Compound & System & Functional & Remark & ΔE_mix vs. isostructural 2D TiSSe and 2D SnSSe [meV atom⁻¹] \\
\hline
TiSn2S3Se3 & two-dimensional structure & DFT-r2SCAN & doubtful: the cell and its end members may not have kept one structure & 57.43 \\
Ti2SnS3Se3 & two-dimensional structure & LDA (VWN) & doubtful: it includes the strain energy of another functional's geometry & 71.14 \\